| compound | space group | method | energy relative to competing phases [meV atom⁻¹] | N(EF) [per eV per atom] |
|---|---|---|---|---|
| CsAu3 | I41/amd | DFT (r2SCAN) | 11 | 0.14 |